{"compound": "Al2PAs", "space_group": "P-4m2, tetragonal", "method": "LDA", "K_0 [GPa]": 81}
{"compound": "beta-HgS", "space_group": "F-43m", "system": "on the lattice of CdS", "method": "Stillinger-Weber (force field)", "K_0 [GPa]": 71, "experiment": "unstrained HgS (α (cinnabar), P3121): bulk modulus 19.4 GPa (298 K)"}